gas-phase dissociative electron attachment e⁻ + GeH2(OMe2) → GeH2⁻ + Me2O / B2GP-PLYP-D3(BJ)//ωB97X-D3(BJ) (remark: not checked against measurements) / thermochemical onset at 0 K: -0.29 eV
SiO2(101) surface (α-cristobalite) bearing 4.9 OH/nm² as single silanols, reaction O-MoCl4* + AlHMe2 → O-MoHCl3* + AlMe2Cl (ligand swap with a co-reactant; following O-H* + MoCl5 → O-MoCl4* + HCl; the grafted Mo is bonded to one O of the surface), surface cell area 1.63 nm² / HSE06-D3(BJ)//r²SCAN+rVV10 with a CCSD(T) cluster correction (remark: not checked against measurements; a lower path may exist) / activation energy with respect to the adsorbed reactant: 0.07 eV / ETS relative to separated reactants: -1.76 eV / reverse activation energy from the adsorbed products: 0.41 eV / overall activation energy, largest rise from any state to a later one, with desorption included: 1.18 eV
clean TiN(100), reaction OctSH → C8H17S* + H* (by S-H scission, on the surface's metal atoms; OctSH = 1-octanethiol), 1.78 nm² surface unit cell / r²SCAN+rVV10 (remark: a structure isn't fully relaxed; crowded by its periodic images) / dTS(S–H) of the bond cleaved in the reaction: 1.76 Å / lower bound on ν_imag of the transition state: 1002 cm-1 / ΔE_ZPE of the transition state with respect to the isolated reactants: -0.14 eV
Ti(CH3)Cl* dissociation to TiCl* and CH3* on the silicon-terminated (021) surface of C49-phase TiSi2 (a < c < b setting) / rev-vdW-DF2 (remark: the barrier may be too low, as DFT didn't follow the whole path) / breaking Ti-C bond distance at the TS: 3.12 Å / rigid-slab imaginary frequency at the first-order saddle point, given as a positive number: 45 cm-1 / transition-state net Bader charge of the adsorbate: 0.02 e / zero-point energy correction to the forward activation energy: 0.00 eV
H-covered Si(111) (one H on each first-layer Si) after incorporating 1.7 HCl units per nm² of surface, recoil ejection of SiH2 from the surface, T = 0 K, supercell area 1.15 nm², outward normal recoil of the whole SiH2 species, with its Si atom 0.93 Å deeper than the topmost atom and 2 Si–Si bonds to the surface / RPBE on r²SCAN geometries (remark: the same calculation in r2SCAN missed its lab check on differences between elements' cohesive energies) / energy cost of removing a neutral SiH2 group with both fragment and surface held rigid: 4.34 eV
gas-phase electron-impact dissociative ionization HNO3 + e⁻ → O⁺ + HONO + 2e⁻, parent molecule: nitric acid / ωB97M-V//ωB97X-D3(BJ) (remark: unsure, as CCSD(T) disagrees) / thermochemical onset at 0 K: 16.93 eV
a single Cu adatom on Mo(110) under 3% of biaxial compression / RPBE (remark: the same calculation in r2SCAN+rVV10 missed its lab check on metal adatoms) / Ead, free-atom reference (negative for exothermic adsorption): -2.941 eV
a-HfO2 (6.7 OH/nm²), tetrakis(ethylmethylamido)hafnium adsorbed on a full inhibitor layer of bis(dimethylamino)dimethylsilane (bound by SiMe2(NMe2)2 + H* → SiC4H12N* + C2H7N; 1.7 per nm²), less one molecule per cell,, at a gas pressure of 10 Pa, in a 1.19 nm² simulation cell / transition-state theory on ωB97M-V//r²SCAN+rVV10 (remark: not checked against measurements; crowded by its periodic images; one patch of a glass that a learned potential made; with estimated vibrations) / log10 of the equilibrium site occupancy (fraction of sites) by the intact molecule at 250 °C, neglecting reactions: -1.7
polar orthorhombic (Pca21) ZrO2 with Sc on 6.25% of the cation sites and compensating vacancies on 1.56% of the O sites, (111) film at -2% biaxial strain, one quasi-random Zr30Sc2O63 cell / r²SCAN+rVV10 (remark: not checked against measurements) / mean static dielectric constant at fixed strain: 23.7 / low-frequency dielectric constant along the growth direction at constant strain: 24.3 / ε∞ (mean): 5.01 / static dielectric constant along the long a axis at fixed strain: 20.1 / ε22(0), electronic plus ionic, at fixed strain: 24.2 / κ along the polar axis c (static, fixed strain): 26.9
Si3N4/GaN (polar faces), Ga atom (bonded to 3 N at 1.94 to 2.09 Å and 1 Ga at 2.67 Å; 1.8 Å from the defect's centre; 0.7 Å into the GaN from the interface at the Ga face (0001) of GaN) at an N vacancy (charge -1; 1.4 Å into the GaN from the interface at the Ga face (0001) of GaN) in a stack / PBEsol ΔSCF on HSE06 geometries (remark: atoms' shifts narrowly missed their lab check; one small model of the interface) / EB(Ga 2p, with defect) − EB(Ga 2p, same atom without defect): -0.69 eV / initial-state Ga 2p binding energy shift relative to the same atom in the defect-free structure: -0.22 eV / final-state (screening) contribution to the Ga 2p binding energy shift relative to the same atom in the defect-free structure: -0.47 eV
anatase (TiO2), Ge(i) migration, path: the lowest for long-range travel, charge +4 / PBEsol (remark: not checked against measurements) / E_mig: 1.19 eV / migration volume (positive if pressure raises the barrier): -1.0 Å^3 / strain derivative of the migration barrier for biaxial strain in the (001) plane (tensile positive): -11 meV/% / lowest (signed) strain coefficient of the migration energy among orientations, under uniaxial tension along [100]: -43 meV/% / maximum strain derivative of the migration barrier over orientations, uniaxial stress along [100] (tensile strain positive): 34 meV/%
Ti2ReB2 (P4/mbm), r2SCAN lattice parameters and atomic positions / PBEsol / ρλ along the a axis at constant λ: 28.9 ×10⁻¹⁶ Ω m² / product of bulk resistivity and electron mean free path for current along c, with constant mean free path: 10.3 ×10⁻¹⁶ Ω m² / ρλ (constant λ, from direction-averaged σ): 18.0 ×10⁻¹⁶ Ω m²
Ru(0001) with one hcp-bound O atom per four top-layer Ru atoms (2×2 periodicity), surface Ru atom (bonded to 9 Ru, and to Se of the adsorbate; 1.2 Å below the adsorbate-free surface's top heavy atom) beside intact adsorbed H2Se, coverage 0.99 × 10¹⁴ cm⁻² / r²SCAN on r²SCAN+rVV10 geometries (remark: at best metastable, as a reacted form is lower) / Bader effective charge of ruthenium in the ground state: 0.00 e / final-state partial charge on Ru from Bader analysis, including the charge of the core hole: -0.29 e
gas-phase dissociation SiH2F(NsBu2)⁺ → SiH2F + NsBu2⁺ (rearranged) / ωB97M-V//ωB97X-D3(BJ) (remark: not checked against measurements) / dissociation energy (T = 0 K): 0.74 eV
amorphous ternary oxide containing indium and zinc in a mole ratio of 2 to 1, O atom (bonded to 3 In and 1 Zn; 3.95 Å from the defect) at interstitial H (charge +1; as a hydroxyl; nearest metals In at 2.6 Å, In at 2.6 Å, Zn at 2.7 Å, Zn at 2.8 Å and Zn at 3.0 Å) / HSE06 on r²SCAN geometries (remark: such values missed their lab check; a learned potential made the glass; includes a lasting rearrangement of the glass; the sign means little, as η is near 1) / electric quadrupole coupling constant C_Q of the O-17 nucleus: 1.23 MHz
In-Ga-Zn oxide (amorphous, 5:1:3 metal atomic ratio), O atom (bonded to 1 In and 2 Zn; to 1 In and 3 Zn without the defect; 3.22 Å from the defect) at an O vacancy holding one H (charge -1; as H on metal; the missing O was bonded to 1 Ga and 2 Zn; nearest metals In at 1.6 Å, In at 1.8 Å, Zn at 1.9 Å, Zn at 3.5 Å and In at 3.6 Å) / r2SCAN (remark: such values missed their lab check; a learned potential made the glass; it may ionize in a larger cell; metals trap two of the electrons, and in HSE06 such forms are almost never as stable as charge +1; the sign means little, as η is near 1) / electric quadrupole coupling constant C_Q of the O-17 nucleus: 4.41 MHz / ηQ: 0.95